DFT results

Q: What does BEEF-vdW give for Ag2GaSnSr (I4mm)?
A: The DOS within ~0.4 eV of EF is 0.439 states/eV per atom.